Calculations on Pna21 MgSiN2(100) on P-3m1 ZrS2(0001) with r²SCAN+rVV10 yield an interface separation energy of 0.603 J m⁻², a smallest cross-interface atomic separation of 1.73 Å and an interfacial dipole energy of -0.775 eV.

Calculations on the a-Nb0.9Si0.1O2.45/GaN heterojunction with r²SCAN with hybrid band edges (remark: a learned potential made the glass; this method failed a lab check: barrier for electrons) yield an electron tunneling barrier of 0.901 eV.

With r2SCAN, we obtain for cubic La6In2C (Fm-3m) a bulk modulus B of 41 GPa.

Calculations on Li(100) with an Al(100) overlayer with r²SCAN+rVV10 yield an interface separation energy of 1.77 J m⁻², a smallest cross-interface atomic separation of 2.76 Å and a contact potential difference Φ(film) − Φ(substrate) of 1.31 eV.

Calculations on the (31-1) surface of Zn2Sn2Sb3N (C2) with r2SCAN yield a surface energy σ of 0.43 J m⁻².

With r²SCAN+rVV10, we obtain for InSb(110) with a CdSnP2(110) overlayer an interface separation energy of 0.763 J m⁻², a smallest cross-interface atomic separation of 2.50 Å and an interfacial dipole energy of 0.574 eV.

Calculations on Ba2HfS4(001) with a trigonal La2O3(0001) overlayer with r²SCAN+rVV10 yield an interface separation energy of 0.723 J m⁻², a smallest cross-interface atomic separation of 2.58 Å and an interfacial dipole energy of 0.294 eV.

With r²SCAN+rVV10, we obtain for Ta(110) with a Ni3P(110) overlayer an interface separation energy of 4.19 J m⁻², a smallest cross-interface atomic separation of 2.42 Å and a contact potential difference Φ(film) − Φ(substrate) of -0.0662 eV.